First-principles data

| Crystal | Symmetry | System | Functional | Remark | Result |
|---|---|---|---|---|---|
| NiAl | Pm-3m | Sb_Ni center | r²SCAN | not checked against measurements; may not be converged with the cell's size | dissolution energy of Sb with elemental bulk Sb and Ni as reference states 4.28 eV |
| a-InGaZnO4 cooled at a rate of 270 × 10¹² K/s | - | Zn atom (with a share of the trapped electrons; neighbours O at 1.91 and 1.93 Å; nearest metal In at 2.61 Å; 1.48 Å from the defect) at an O vacancy with one H 3.6 Å away (charge -1; as H on metal; the missing O was bonded to 2 In and 1 Ga; the metals nearest to the vacant site are Zn at 1.5 Å, In at 1.9 Å, Zn at 2.1 Å, Zn at 2.6 Å and Ga at 3.0 Å) | r²SCAN | such values missed their lab check; a learned potential made the glass; metals trap two of the electrons, and in HSE06 such forms are almost never as stable as charge +1; includes a lasting rearrangement of the glass | zinc-67 quadrupolar coupling C_Q 43.3 MHz; quadrupolar asymmetry parameter η_Q 0.25 |
| amorphous HfO2 with 6.7 OH groups/nm² | - | surface O atom (bonded to H and Hf, and to Sn of the adsorbate; level with the adsorbate-free surface's top heavy atom; one of 2 alike) beside intact adsorbed SnCl4, surface coverage 0.84 nm⁻² | r2SCAN ΔSCF on r2SCAN+rVV10 geometries | its lab check passed, but had no case like this; one small patch, and a learned potential made the glass | O 1s BE (vs. E_vac of the adsorbate-free surface, one-point calibration to experiment) 536.59 eV; XPS chemical shift of O 1s from the substrate component 2.25 eV; initial-state component of the O 1s binding energy shift with respect to the substrate line 1.18 eV; final-state contribution to the O 1s core-level shift relative to the substrate peak 1.07 eV |
| ligand redistribution PtCl2(CO)2(g) + GeH4(g) → PtHCl(CO)2(g) + GeH3Cl(g) | - | - | r2SCAN-D4//ωB97X-D3(BJ) | not checked against measurements | enthalpy of the singlet transition state for step 1 of 2 relative to the separated reactants at 298 K 98.2 kJ/mol |